DFT results

Compound; Space group; Case; Functional; Remark; Work function [eV]
Ta2BSe2; -; Te-on-Se substitution in a sheet, site fraction 1/14; r2SCAN meta-GGA; doubtful; 5.29
tetragonal RuCu2Al3; P4/mmm, tetragonal; (110) facet, 12.8 Å thin film; DFT (PBEsol); -; 4.72
L12 PtNi3; Pm-3m; (111) surface, 4.2 Å film; DFT-LDA; -; 5.60
tetragonal MgIn4Ga4; I4/mmm, tetragonal; (001) facet, 4.7 Å thin film; DFT (PBEsol); -; 4.28
cubic Cu3Si (tricopper silicide); Pm-3m, cubic; (111) facet, 10.4 Å thin film; BEEF-vdW; -; 4.98
W5Ag2; C2/m; (110) surface, 13.1 Å film; r2SCAN meta-GGA; -; 4.56
La2Fe3; P-3m1; (10-10) surface, 3.5 Å film; HSE06 hybrid DFT; -; 3.27
orthorhombic TiV5; Cmmm, orthorhombic; (100) facet, 6.4 Å thin film; DFT (PBEsol); -; 4.87
NbAu2; Cmcm; (001) surface, 12.0 Å film; rev-vdW-DF2; -; 5.09
HfVS2Se2; -; Cr-on-vanadium substitution in a sheet, site fraction 1/6; r2SCAN meta-GGA; -; 6.05
rhombohedral BaPdAg2In4; R-3m, rhombohedral; (10-10) facet, 4.0 Å thin film; HSE06 hybrid DFT; -; 3.72
tetragonal LuCo2Ge2; I4/mmm, tetragonal; (100) facet, 7.7 Å thin film; vdW-DF-cx; -; 4.13
tetragonal CoPt2Ni; I4/mmm, tetragonal; (100) facet, 9.4 Å thin film; DFT-LDA; -; 5.59
monoclinic Y2RhSn; P2_1/m, monoclinic; (100) facet, 17.4 Å thin film; r2SCAN+D3(BJ); -; 3.84
Nb3Al2C; P4132; (001) surface, 3.5 Å film; DFT (PBEsol); doubtful; 3.96
Co2Pt2Cu; Imm2; (110) surface, 6.4 Å film; HISS; doubtful: the run may have ended in a false, metastable or unconverged electronic or spin state; 4.86